First-principles data

compound	symmetry	method	remark	alloy formation enthalpy from the P-6m2 parent compounds La2Ni2AsP and La2Ni2AsSb [meV atom⁻¹]
Ni4La4As2SbP	Imm2	PBEsol	doubtful: the cell and its end members may not have kept one structure	-2.032